DFT results

crystal & symmetry & system & functional & remark & result \\
\hline
In$_5$Ga$_3$Te$_2$Se$_6$ & No. 1 & chlorine substitutional on selenium (Cl$_\text{Se}$) (site 3 of 6), 1 in 12 & PET-OMat-S (machine-learned potential) & doubtful: it includes the strain energy of another functional's geometry & ΔE$_{sub}$ -0.16 eV \\
SrAl2Te4 & I422 & (100) surface, 16.4 Å film & HSE & - & E$_{vac}$ − E$_{VBM}$ 6.08 eV \\
ilmenite-type CuVO$_3$ & No. 148 & silver substitutional on vanadium (Ag$_\text{V}$), 1 in 8 & HSE & doubtful: the run may have ended in a false, metastable or unconverged electronic or spin state & computed widest DOS gap near the Fermi level E$_F$ 0.353 eV; computed electronic gap between occupied and empty levels 0.000 eV; total spin moment per cell 2 μ_B; maximum atom-resolved spin moment 0.732 μ_B \\
plutonium oxybromide & No. 129 & (100) facet, 8.1 Å film & GGA-PBEsol & - & average nearest-neighbor distance ⟨d$_{NN}$⟩ 2.469 Å; height difference between the highest and lowest nuclei in the film 5.806 Å; minimum interatomic distance 2.150 Å \\